Calculations on F5FeH2 [Cc] with r2SCAN+U yield an E_f of -2.1 eV/atom. With r2SCAN+rVV10, we obtain for O23Se11Sr [Pc] a calculated band gap of 3.6 eV. Calculations on Li3O5V2 [C2/m] with r2SCAN+U yield a calculated band gap of 0.8 eV. Calculations on Co3FePt [Cm] with DFT-r2SCAN yield an E_f of -0.1 eV/atom. Calculations on CoPdP [P4/nmm] with DFT-r2SCAN yield a density ρ of 8.75 g/cm3, an energy above the convex hull of competing phases of -60 meV atom⁻¹, an E_coh per atom of 4.62 eV/atom and a total density of states (TDOS) at EF of 0.23 per eV per atom. Calculations on Cl6Cs2Mo [I4/mmm] with r2SCAN+U+rVV10 yield a magnetic moment per atom of 0.0 Bohr magnetons per atom. With r2SCANh, we obtain for AgCl3Cs [I4/mmm] a calculated direct band gap of 0.28 eV and a density ρ of 4.03 g/cm3. With DFT-r2SCAN, we obtain for AgCuKSe2 [I-4m2] a calculated band gap of 0.0 eV.